Computed values

Within r2SCAN, VNi4P16 in C2/c is found to have a crystal density of 4.33 g cm⁻³, an energy relative to competing phases of 12 meV/atom, a cohesive energy (E_coh) of 4.04 eV per atom and a DOS(E_F) of 0.31 per eV per atom. Mg5InSi in P4/mmm was studied in r2SCAN, where its crystal density equals 2.89 g cm⁻³, its energy relative to competing phases equals 68 meV/atom, its cohesive energy (E_coh) equals 2.31 eV per atom and its DOS(E_F) equals 0.30 per eV per atom. CuZnInF6 in R3 was studied in r2SCAN, where its crystal density equals 5.01 g cm⁻³, its energy relative to competing phases equals 118 meV/atom and its cohesive energy (E_coh) equals 3.75 eV per atom. Ti2NbSi in I-4 was studied in PBEsol, where its crystal density equals 5.62 g cm⁻³ and its DOS(E_F) equals 0.71 per eV per atom. Within r2SCAN, BaZn7S8 in P-4m2 is found to have a crystal density of 4.29 g cm⁻³, an energy relative to competing phases of 28 meV/atom and a cohesive energy (E_coh) of 3.37 eV per atom. Within LDA, Ba2IrPtBr in P-6m2 is found to have a crystal density of 8.55 g cm⁻³ and a DOS(E_F) of 0.33 per eV per atom. Within PBEsol, LiSrBi2Br in P4/nmm is found to have a crystal density of 6.94 g cm⁻³ and a DOS(E_F) of 0.32 per eV per atom. Be2ThB2O7 in Pmn21 was studied in PBEsol, where its crystal density equals 6.40 g cm⁻³. Within r2SCAN, ScPd6In in Fm-3m is found to have a crystal density of 10.46 g cm⁻³, a cohesive energy (E_coh) of 4.54 eV per atom and a DOS(E_F) of 0.615 per eV per atom. Within PBEsol, ZrZnIn2 in P4/mmm is found to have a crystal density of 8.23 g cm⁻³ and a DOS(E_F) of 0.27 per eV per atom. KIn2P2 in P2/m was studied in r2SCAN, where its crystal density equals 3.86 g cm⁻³, its energy relative to competing phases equals 86 meV/atom and its cohesive energy (E_coh) equals 2.87 eV per atom. Zr5Sn3B in P63/mcm was studied in r2SCAN, where its crystal density equals 7.40 g cm⁻³, its energy relative to competing phases equals -32 meV/atom, its cohesive energy (E_coh) equals 5.68 eV per atom and its DOS(E_F) equals 0.54 per eV per atom. Within r2SCAN+rVV10, WO2Cl2 in Fmm2 is found to have a crystal density of 4.62 g cm⁻³, an energy relative to competing phases of -17 meV/atom and a cohesive energy (E_coh) of 5.16 eV per atom. Measurements on WO2Cl2 (orthorhombic) find a density of 4.67 g/cm³ (298 K). Within r2SCAN, RbNa2CuCl4 in Cmcm is found to have a crystal density of 2.88 g cm⁻³, an energy relative to competing phases of 18 meV/atom and a cohesive energy (E_coh) of 3.24 eV per atom. alphaII-VO(PO4) was studied in r2SCAN+rVV10, where its crystal density equals 3.41 g cm⁻³, its energy relative to competing phases equals 21 meV/atom and its cohesive energy (E_coh) equals 5.70 eV per atom. Within r2SCAN+rVV10, InAlSiO4 in P63 is found to have a crystal density of 3.74 g cm⁻³, an energy relative to competing phases of 105 meV/atom and a cohesive energy (E_coh) of 5.88 eV per atom. Tl2AsF5 in Fmm2 was studied in vdW-DF-cx, where its crystal density equals 6.16 g cm⁻³ and its energy relative to competing phases equals 49 meV/atom. SnO in Fm-3 was studied in r2SCAN, where its crystal density equals 3.31 g cm⁻³, its energy relative to competing phases equals 196 meV/atom and its cohesive energy (E_coh) equals 4.26 eV per atom. Experiment gives SnO (tetragonal, P4/nmm) a density of 6.446 g/cm³ and a cohesive energy of 4.3188 eV per atom (0 K). BaRhSi in Pnma was studied in r2SCAN, where its crystal density equals 5.39 g cm⁻³, its energy relative to competing phases equals 172 meV/atom, its cohesive energy (E_coh) equals 4.73 eV per atom and its DOS(E_F) equals 0.65 per eV per atom. ilmenite CdSnO3 in R-3 was studied in r2SCAN, where its crystal density equals 7.13 g cm⁻³, its energy relative to competing phases equals 1 meV/atom and its cohesive energy (E_coh) equals 4.21 eV per atom. When CdSnO3 (perovskite type, Pnma) is measured, the density is 7.615 g/cm³ (X-ray cell volume). Within r2SCAN+rVV10, CaF2 in Fm-3m is found to have a crystal density of 3.26 g cm⁻³, an energy relative to competing phases of -1385 meV/atom and a cohesive energy (E_coh) of 5.62 eV per atom. When CaF2 (Fm-3m) is measured, the density is 3.18 g/cm³ (natural) and the cohesive energy is 1548 kJ/mol (enthalpy of atomization). Within r2SCAN+rVV10, CaGa4O7 in C2/c is found to have a crystal density of 4.45 g cm⁻³, an energy relative to competing phases of 27 meV/atom and a cohesive energy (E_coh) of 5.20 eV per atom. IrSiAs in Pmn21 was studied in r2SCAN, where its crystal density equals 10.03 g cm⁻³, its energy relative to competing phases equals 88 meV/atom, its cohesive energy (E_coh) equals 5.40 eV per atom and its DOS(E_F) equals 0.02 per eV per atom. Y2Sc2Ge2C in I4/mmm was studied in r2SCAN, where its crystal density equals 4.86 g cm⁻³, its energy relative to competing phases equals -110 meV/atom, its cohesive energy (E_coh) equals 5.53 eV per atom and its DOS(E_F) equals 0.06 per eV per atom.